Ti6PdSn (space group Pm-3, no. 200), neutral tin-on-titanium antisite defect, 32-atom cell, from the pure elements / PET-OMat-S (machine-learned potential) / energy of formation 0.13 eV
LaZr2Sn (space group Cmcm, no. 63), (001) slab, 6.6 Å film / PBEsol / work function Φ 3.41 eV
NaClF2 (space group R-3m, no. 166), (10-10) slab, 8.6 Å film / LDA / calculated minimum vertical band gap 1.592 eV
ordered Ga0.5Al0.5P0.75As0.25 (space group P1, no. 1), neutral gallium-on-phosphorus antisite defect (site 6 of 6), 32-atom cell / LAK (remark: doubtful: the moment doesn't fit the electron count, so bands are partly filled on this k-mesh) / net spin magnetization integrated over the cell 1.333 μ_B / largest single-site spin moment (m_max) 0.242 μ_B